First-principles data

At the r²SCAN molecular dynamics level, one impact of a neutral 5 eV F atom on Si(100)-(2×1), with one F on each dimer atom (incident along the normal, on a line that passes 1.31 Å from Si 2.5 Å below the top and 0.63 Å from Si 3.9 Å below the top, slab at 0 K) (remark: not checked against measurements; one trajectory, not a mean) shows a relaxed depth of the F that stays below the host's highest atom, negative above it of 3.0 Å, a number of bonds of the slab remaining broken among retained atoms, after relaxation of 1 and a post-relaxation number of new bonds between the remaining slab atoms of 0.00.